First-principles data

rev-vdW-DF2 gives the reaction Mo((CH3)3CN)2(N(CH3)2)2* → Mo(CH3C(CH2)(CH3)N)((CH3)3CN)(N(CH3)2)2* + H* on Mo(321) precovered with 3.0 N(CH3)2 per nm² (1.67 nm² surface supercell) (remark: this method missed its lab check on clean surfaces' barriers; any barrier to entering the layer is left out) an energy of the transition state relative to the gas-phase reactant of -0.07 eV. r²SCAN predicts that a K-for-Ti substitution in tetragonal lead titanium oxide in #99 has a distance from the K atom to its nearest neighbour, O (charge -1) of 2.38 Å, a displacement of the K atom from the lattice site (charge -1) of 0.33 Å, a distance from the K atom to its nearest neighbour, O (charge -3) of 2.32 Å and a displacement of the K atom from the lattice site (charge -3) of 0.27 Å. PBEsol on HSE06 geometries predicts that a W-for-Al substitution in w-aluminium nitride (charge +2, spin 1/2, about Cs symmetry, nucleus: W with 4 N at 1.90 to 1.96 Å, part of the defect and with the most spin) (remark: transition-metal guests' couplings missed their lab check; the orbital term is left out, and may be large; the isotropic part lacks core polarization) has an axial ¹⁸³W hyperfine coupling b (A∥ = a + 2b) of 26.7 MHz. HSE06 on r²SCAN geometries gives a Zn atom (bonded to 5 O; 3.44 Å from the defect) at an O vacancy with one H 3.8 Å away (charge -1; as H on metal; the missing O was bonded to 3 In and 1 Zn; the metals nearest to the vacant site are Zn at 1.8 Å, In at 1.8 Å, In at 2.2 Å, Zn at 2.9 Å and In at 3.2 Å) in amorphous InZnO_x (In/Zn = 2/1) (remark: such values missed their lab check; a learned potential made the glass; it may ionize in a larger cell; metals trap two of the electrons, and in HSE06 such forms are almost never as stable as charge +1) a quadrupole coupling C_Q of ⁶⁷Zn of 14.7 MHz. r²SCAN gives an O atom (bonded to 1 Ga and 3 Zn; 2.54 Å from the defect) at an O vacancy with one H 3.8 Å away (charge -1; as H on metal; the missing O was bonded to 2 Ga and 1 Zn; the metals nearest to the vacant site are Zn at 1.7 Å, Ga at 1.8 Å, Zn at 2.1 Å, Zn at 2.4 Å and Zn at 2.8 Å) in amorphous GaZnO_x (Ga/Zn = 1/2) (remark: such values missed their lab check; a learned potential made the glass; metals trap two of the electrons, and in HSE06 such forms are almost never as stable as charge +1) a quadrupole coupling C_Q of ¹⁷O of -2.82 MHz and a field-gradient asymmetry η of 0.34. r²SCAN on HSE06 geometries predicts that a N-for-O substitution next to a N-for-O substitution in theta-aluminium oxide (charge -1, spin 1/2, on the O site with 3 Al at a mean 1.79 Å and the O site with 3 Al at a mean 1.79 Å, about C2h symmetry, nucleus: O with 3 Al at 1.75 to 1.90 Å, 2.81 Å from the atom with the most spin, mean of 4 alike) (remark: this charge is never the stable one; in a test radical the isotropic part was over 25% off the all-electron value) has an isotropic ¹⁷O hyperfine coupling a of -1.53 MHz and an axial ¹⁷O hyperfine coupling b (A∥ = a + 2b) of -1.13 MHz. r²SCAN predicts that an O atom (bonded to 2 In and 1 Ga; 3.46 Å from the defect) at an O vacancy with one H 3.5 Å away (charge -1; as H on metal; the missing O was bonded to 1 In and 3 Zn; the metals nearest to the vacant site are In at 1.6 Å, In at 1.8 Å, Zn at 2.0 Å, Zn at 3.6 Å and In at 3.9 Å) in a-InGaZnO4 model prepared by cooling at 270 K/ps (remark: not checked against measurements; a learned potential made the glass; metals trap two of the electrons, and in HSE06 such forms are almost never as stable as charge +1; includes a lasting rearrangement of the glass; without the cell's charged background, about 0.2 eV higher per unit of positive charge; with the core hole its sign may differ) has an initial-state O 1s binding-energy shift (relative to its element's mean in the defect-free film) of 0.15 eV and an initial-state O 1s binding-energy shift (relative to the same atom without the defect) of 0.01 eV. B2GP-PLYP-D3(BJ)//ωB97X-D3(BJ) predicts that the gas-phase dissociative ionization e⁻ + AsMe2(OiPr) → AsMe2 + OiPr⁺ (rearranged) + 2 e⁻ (remark: not checked against measurements) has a thermochemical threshold energy at 0 K of 8.76 eV. r²SCAN+rVV10 on rescaled rev-vdW-DF2 geometries gives boron diffusion from below toward the Cu(110) surface (1.8 B atoms/nm², from the lowest-energy site at a depth of 2.15–4.3 Å to the lowest-energy site within 2.15 Å below the surface) (remark: not checked against measurements) an overall barrier (without zero-point energy) of 0.45 eV. LAK on r²SCAN geometries predicts that a Zn atom (bonded to 4 O; to 5 O without the defect; 3.13 Å from the defect) at an O vacancy holding one H (charge +1; as H on metal; the missing O was bonded to 4 In; nearest metals In at 2.0 Å, In at 2.4 Å, In at 2.5 Å, In at 2.7 Å and Zn at 3.1 Å) in amorphous InZnO_x (In/Zn = 5/1) (remark: such values missed their lab check; a learned potential made the glass) has a quadrupole coupling C_Q of ⁶⁷Zn of 45.5 MHz. optB86b-vdW on r²SCAN geometries gives interstitial Y (Y(i)) diffusion in cubic tungsten mononitride (WN) in #221 (remark: not checked against measurements) a migration barrier (in all three dimensions) of 6.37 eV and a solution energy at the highest saddle (against bulk Y) of 6.43 eV. HSE predicts that a C-for-N substitution next to a C-for-B substitution in zinc-blende boron nitride (charge +1, spin 1/2, about Cs symmetry, nucleus: N with 4 B at 1.54 to 1.59 Å, 2.59 Å from the atom with the most spin, mean of 2 alike) has an isotropic ¹⁴N hyperfine coupling a of 3.94 MHz, an axial ¹⁴N hyperfine coupling b (A∥ = a + 2b) of 3.39 MHz, a quadrupole coupling eQVzz/h of ¹⁴N of 0.49 MHz, a field-gradient asymmetry η of 0.25, a net spin on the atom (in its Voronoi cell) of 0.051 electrons and a net s spin on the atom (in its PAW sphere) of 0.002 electrons. HSE06 ΔSCF on r²SCAN geometries gives the nearest metal to an H on metal at an O vacancy holding two H (charge +2) in amorphous InZnO_x (In/Zn = 1/3) (remark: not checked against measurements; a learned potential made the glass; without the cell's charged background, about 0.2 eV higher per unit of positive charge) a core-level Zn 2p binding-energy shift (relative to its element's mean in the defect-free film, mean over 5 sites where that is Zn) of 0.54 eV, a core-level Zn 2p binding-energy shift (relative to its element's mean in the defect-free film, lowest of 5 sites where that is Zn) of 0.25 eV and a core-level Zn 2p binding-energy shift (relative to its element's mean in the defect-free film, highest of 5 sites where that is Zn) of 0.93 eV. optB88-vdW//rev-vdW-DF2 predicts that CH3OH* dissociation to CH2OH* + H* at the (100) surface of iridium (remark: the same calculation in rev-vdW-DF2 missed its lab check) has an activation barrier from the adsorbed reactant of 0.63 eV and an energy of the transition state relative to the gas-phase reactant of -0.15 eV. rev-vdW-DF2 gives the reaction Cu(dmap)* → Cu(CH3N(CH3)CH2C(CH3)O)* + H* on Al/Cu-terminated θ-CuAl2(101) (dmap: 1-dimethylamino-2-propoxide) (remark: this method puts whole depositions too far uphill) a reaction energy (each species adsorbed separately) of 0.79 eV. ωB97X-D3(BJ) predicts that gaseous Co(vtms)(CO)2(NO)⁻ (doublet, anion of: dicarbonyl(nitrosyl)(vinyltrimethylsilane)cobalt) has a Hirshfeld charge on the Co atom of -0.03 e, a Hirshfeld charge on the vinyltrimethylsilane ligand of -0.33 e, a least positive Hirshfeld charge on one carbonyl ligand of -0.16 e, a most positive Hirshfeld charge on one carbonyl ligand of -0.14 e, a Hirshfeld charge on the nitrosyl ligand of -0.35 e and a Hirshfeld spin population on the Co atom of -0.71. r²SCAN predicts that P at the Σ9 (114)[1-10] symmetric tilt grain boundary in fcc Rh (substituting for Rh, 3.26 solute atoms per nm²) (remark: the solute changed the boundary's structure) has a shortest P-Rh distance of 2.29 Å, a shortest P-P distance of 2.69 Å, a Bader charge of the P solute of 0.24 e and an expansion normal to the boundary, relative to the clean one of 0.01 Å. rev-vdW-DF2 gives the Ni_W-V_S defect pair in a free-standing 2H-WS2 monolayer (remark: not checked against measurements) a binding energy (positive if they attract) (between neutral defects) of 1.66 eV. HSE06 on r²SCAN geometries gives a Zn atom (bonded to 4 O; 3.97 Å from the defect) at interstitial H (charge -1; as H on metal; nearest metals In at 1.8 Å, In at 2.3 Å, Ga at 2.4 Å, Ga at 2.7 Å and Ga at 3.1 Å) in amorphous In-Ga-Zn oxide (In:Ga:Zn = 1:3:2) (remark: such values missed their lab check; a learned potential made the glass; usually not the lowest form at this charge; includes a lasting rearrangement of the glass) a quadrupole coupling C_Q of ⁶⁷Zn of 22.4 MHz. rev-vdW-DF2 gives the dissociation of adsorbed C2H5 to adsorbed CH3 and CH2 on Si-terminated HfSi(210) (lattice constants b < c < a) a C-C distance in the transition state (breaking bond) of 2.22 Å, a magnitude of the transition state's imaginary frequency (rigid slab) of 495 cm-1, a net Bader charge on the adsorbate in the transition state of -1.14 e and a zero-point correction to the forward barrier of -0.16 eV. r²SCAN gives an O atom (bonded to 3 In and 1 Zn; 3.63 Å from the defect) at interstitial H (charge +1; as a hydroxyl; nearest metals Ga at 2.5 Å, In at 2.5 Å, Ga at 2.8 Å, Zn at 2.9 Å and In at 2.9 Å) in amorphous In-Ga-Zn oxide (In:Ga:Zn = 2:1:3) (remark: not checked against measurements; a learned potential made the glass; without the cell's charged background, about 0.2 eV higher per unit of positive charge; with the core hole its sign may differ) an initial-state O 1s binding-energy shift (relative to its element's mean in the defect-free film) of -0.01 eV and an initial-state O 1s binding-energy shift (relative to the same atom without the defect) of 0.04 eV. RPBE//rev-vdW-DF2 predicts that CoCl2 on the Al/Co-terminated (110) surface of CoAl at an initial Cl coverage of 6.6 atoms nm⁻² (0.91 nm² surface supercell) (remark: the same calculation in rev-vdW-DF2 missed its lab check on clean surfaces; it may split as it lands) has a change in adsorption energy from the clean surface (positive if weaker) of 1.13 eV. PBE0-D3(BJ)/SMD//B3LYP-D4 gives the aqueous cleavage of the Si-Si bond of Si(OH)3-Si(SiH3)3 (a cluster model of silicon) by water (3 further explicit waters, in pure water, associative path) (remark: this method missed its lab check; in ωB97M-V/SMD it lies below a neighboring minimum, so is no barrier from that side) a Gibbs energy of the first transition state relative to the separated reactants (Si-O forms, 25 °C) of 62.7 kJ/mol. ωB97M-V/SMD//B3LYP-D4 gives the aqueous cleavage of the Si-P bond of SiH2(OH)-PH2 (a cluster model of phosphorus-doped silicon) by F⁻ with NH4⁺ (associative mechanism, 3 additional explicit waters, preformed etchant complex at 1 mol/L) (remark: this method missed its lab check) a Gibbs energy of the reactant complex relative to the separated reactants (25 °C) of 18.7 kJ/mol, a Gibbs energy of the first transition state relative to the separated reactants (Si-F forms, 25 °C) of 37.3 kJ/mol, a Gibbs energy of the first intermediate relative to the separated reactants (adduct, 25 °C) of 29.4 kJ/mol, a Gibbs energy of the second transition state relative to the separated reactants (Si-P breaks, 25 °C) of 43.1 kJ/mol, a Gibbs energy of the second intermediate relative to the separated reactants (with the bond broken and a new group on the center, 25 °C) of 27.3 kJ/mol and a Gibbs energy of the product complex relative to the separated reactants (25 °C) of -51.4 kJ/mol. r²SCAN+rVV10 gives one triplet O2 molecule in amorphous SiOCN with 11 at.% H (Si40O40N18C10H14 model) (at one cell's bottleneck, in a ring of 12 Si, 5 C, 4 N and 3 O atoms, centred 1.34 Å from the nearest atom of the undisturbed glass, closest contact O to H 2.14 Å, at the transition state) (remark: the glass is a bond-switching model; the search can miss sites where the gas takes an electron or reacts; the barrier is only a lower bound for its path) a Bader charge of the molecule of -0.05 e, a share of the free molecule's spin that stays on it of 0.98, a bond length in the molecule of 1.226 Å, a largest displacement of an atom of the glass of 1.21 Å and a strain energy of the glass of 0.37 eV. ωB97M-V/C-PCM//B3LYP-D4 gives aqueous-phase rupture of the Si–N linkage in Si(CH3)2(NH2)-NHSiH3, a cluster mimicking SiCN, by HF2⁻ in the presence of NH4⁺ (associative mechanism, 3 additional explicit waters, preformed etchant complex at 1 mol/L) (remark: this method missed its lab check) a Gibbs energy of the reactant complex relative to the separated reactants (25 °C) of 23.6 kJ/mol, a Gibbs energy of the first transition state relative to the separated reactants (Si-F forms, 25 °C) of 41.4 kJ/mol, a Gibbs energy of the first intermediate relative to the separated reactants (adduct, 25 °C) of -7.9 kJ/mol, a Gibbs energy of the second intermediate relative to the separated reactants (adduct, 25 °C) of 29.9 kJ/mol, a Gibbs energy of the third transition state relative to the separated reactants (Si-N breaks, 25 °C) of 27.8 kJ/mol and a Gibbs energy of the product complex relative to the separated reactants (25 °C) of -10.6 kJ/mol. HSE06 on r²SCAN geometries gives an O atom (bonded to 3 In and 1 Zn at 1.99 to 2.31 Å) in amorphous In-Ga-Zn oxide (In:Ga:Zn = 2:1:1) (defect-free, quenched sample 8) (remark: such values missed their lab check; a learned potential made the glass) a quadrupole coupling C_Q of ¹⁷O of -3.28 MHz. rev-vdW-DF2 predicts that the band of the skeletal bend at N bonded to two C and two Zr (mixed with the antisymmetric Zr-N stretch of N bonded to two C and two Zr; skeletal bend at Zr bonded to N and six O; the lower in wavenumber of 2 such; one mode per cell) at the reacting site after the step SiMe3(NMe2) → SiMe3* + NMe2* on ZrO2(-111) (monoclinic, clean surface) (1.3 nm² supercell) (remark: such values missed their lab check in r2SCAN+rVV10; the product may have lower forms; less sure, as it couples to atoms that were held) has a harmonic wavenumber of 359 cm-1. PBEsol on HSE06 geometries gives O in an interstitial position next to a Hf-for-Si substitution in β-trisilicon tetranitride (charge -1, spin 1/2, about C1 symmetry, nucleus: O with 1 Si at 1.79 Å, 1 Hf at 2.04 Å and 1 N at 2.06 Å, part of the defect and with the most spin) (remark: this charge is never the stable one) an isotropic ¹⁷O hyperfine coupling a of -25.0 MHz, an axial ¹⁷O hyperfine coupling b (A∥ = a + 2b) of -71.7 MHz, a quadrupole coupling eQVzz/h of ¹⁷O of -5.06 MHz and a net spin on the atom (in its Voronoi cell) of 0.451 electrons. HSE predicts that a Mg-for-Ga substitution next to a Li-for-Ga substitution in hexagonal gallium mononitride (total spin moment of 2 μB in the +1 charge state and 1 μB in the 0 charge state) (remark: the same atoms are lower as another defect) has a transition level above valence band (+1/0) of 0.56 eV and a transition level below conduction band (+1/0) of 2.65 eV. RPBE//rev-vdW-DF2 gives the reaction NiCp2* + O* → Ni(Cp)* + cyclo[CH(O)CHCHCHCH]* on Ni(111) (remark: the program warned about an electronic state; the path may rise further; a lower path, on which other bonds change too, may exist; only an estimate, as no saddle converged) an activation barrier from the separately adsorbed reactants of 0.30 eV. r²SCAN ΔSCF on r²SCAN+rVV10 geometries gives a C atom (in C4H10AlO; bonded to 3 H and C, and to Cu of the surface) of reacted AlMe2(OiPr) (split into C4H10AlO (on Cu and O) and CH3 (on O)) on bare Cu2O(111) surface (surface coverage 0.81 nm⁻²) (remark: its lab check passed, but had no case like this; another termination may be more stable; the surface is metastable, as it has a lower form; includes a rearrangement of the slab; other products may be lower) a core-level C 1s binding energy (from the vacuum level of the adsorbate-free surface, calibrated to one measured line) of 290.33 eV.